Simulation summary

| formula | symmetry | system | method | remark | result |
|---|---|---|---|---|---|
| bixbyite Y2O3 | - | Ge(Y)-Al(Y) complex, minimum-energy configuration at every charge state | HSE06 | not checked against measurements | defect relaxation volume in charge state -1 at EF = E_VBM -7.0 Å^3; V_rel (q = -1, EF = CBM) -11.6 Å^3; minimum dE_f/dε over defect orientations for biaxial tensile strain in the (001) plane, q = -1, EF at the VBM 41 meV/%; (dE_f/dε_∥)_max over orientations, (001) biaxial strain, tension positive, q = -1, EF = E_VBM 91 meV/%; strain derivative of the defect formation energy for uniaxial stress along [110] (tensile strain positive), charge state -1, EF at the VBM, minimum over defect orientations -4 meV/%; formation energy change per unit tensile strain under [110] uniaxial stress, highest value over orientations, q = -1, EF at the valence band maximum 58 meV/% |
| Si2H6 adsorbed on Si-terminated CoSi2(111) precovered with 2.7 Me-amd per nm² | - | 1.49 nm² cell, Me-amd: N,N'-dimethylacetamidinate | optB88-vdW//rev-vdW-DF2 | the same calculation in rev-vdW-DF2 missed its lab check on clean surfaces; the layer has a lower arrangement that the search missed; the clean surface's cell may differ in width | E_ads − E_ads(clean surface), positive if weaker -0.47 eV |
| bare La2O3(0001) in its hexagonal polymorph | - | ordered monolayer of the thiol C8H18S (R-SH → RS* + H*, R = octyl, H* on a surface anion), 2-molecule cell, 4.99 molecules/nm² | optB88-vdW on rev-vdW-DF2 geometries | not checked against measurements; includes a rearrangement of the surface | energy of reaction per attached molecule starting from the unfunctionalised substrate and the gas (negative if downhill) -1.66 eV |
| HfF4(100) surface | - | reaction Hf* + 4 F* + 2 N2H4(g) → Hf vacancy + HfF4(N2H4)2(g) at a top Hf atom (originally bonded to 6 F), 1.52 nm² surface cell | r²SCAN+rVV10 | not checked against measurements | overall energy of reaction per atom etched 1.28 eV |
| ordered AlSb0.75As0.25 | P-43m, cubic | Nb(Al) center, chemically ordered alloy | r²SCAN+rVV10 | - | Bader charge of the Nb atom in charge state +1 1.16 e; Bader charge of the Nb atom in charge state 0 1.05 e |
| GaAlSb2 | P-4m2 | interstitial Ru, an ordered alloy | HSE06 | a lower state may be missing; this method missed its lab check | highest stable charge state 1 e; minimum stable charge state 0.00 e |
| alpha-GaN | - | Be(i)-Fe(Ga) complex, charge state +1, S = 2, approximately Cs symmetry | PBEsol on HSE06 geometries | - | total spin population on the Be atoms 0.00 electrons; total spin population on the Fe atoms 3.35 electrons; total spin population on the Ga atoms 0.12 electrons; total spin population on the N atoms 0.54 electrons |
| breaking of the silicon-silicon bond in Si(SiH3)F2-SiH3 (a molecular model of silicon) by the HF2⁻ ion in water | - | 1 M etchant, 4 more waters treated explicitly, associative channel, distinct from the lowest-lying path found | PBE0-D3(BJ)/SMD//B3LYP-D4 | this method missed its lab check; rough, as a constrained structure stands in for a saddle | ΔG‡(25 °C, largest rise from reactants or any earlier minimum) 65.3 kJ mol⁻¹ |
| a-GaZnO (Ga:Zn = 1:1) | - | O atom (neighbours Ga at 1.91 Å (which has 4 O), Ga at 1.92 Å (4 O), Ga at 1.98 Å (4 O); 2.19 Å from the defect) at an O vacancy (charge +2; the missing O was bonded to 3 Ga; nearest metals Ga at 1.8 Å, Ga at 1.8 Å, Ga at 2.3 Å, Zn at 3.3 Å and Zn at 3.4 Å) | HSE06 ΔSCF on r²SCAN geometries | not checked against measurements; a learned potential made the glass; includes a lasting rearrangement of the glass; without the cell's charged background, about 0.2 eV higher per unit of positive charge | ΔEB(O 1s) with respect to the pristine-film O average 1.18 eV |
| a-InZnO (In:Zn = 1:2) | - | Zn atom (bonded to 5 O; to 4 O without the defect; 3.96 Å from the defect) at an O vacancy (charge 0; the missing O was bonded to 1 In and 3 Zn; nearest metals Zn at 1.5 Å, Zn at 1.7 Å, Zn at 1.8 Å, In at 2.8 Å and In at 2.9 Å) | HSE06 on r²SCAN geometries | such values missed their lab check; a learned potential made the glass | ⁶⁷Zn quadrupole coupling constant (C_Q) -21.8 MHz |
| amorphous oxide with a metal composition of In:Ga:Zn = 10:1:1 | - | O atom (bonded to 3 In at 2.06 to 2.11 Å), quenched sample no. 5, free of defects | LAK on r²SCAN geometries | such values missed their lab check; a learned potential made the glass | ¹⁷O quadrupole coupling C_Q (eQV_zz/h) 3.65 MHz |
| Fe(C7H5O2)(H2O)5²⁺ (aq) | - | octahedral, sextet, ligand bound by 1 carboxyl O; ligand, in any protonation state: benzoate | ωB97M-V/SMD//B3LYP-D4 with no outer waters | - | highest occupied MO energy -9.664 eV; energy of the lowest unoccupied molecular orbital (which may be diffuse) -2.158 eV; ΔG_solv (implicit solvent) -923.5 kJ mol⁻¹; total dipole moment (COM origin) 24.90 D |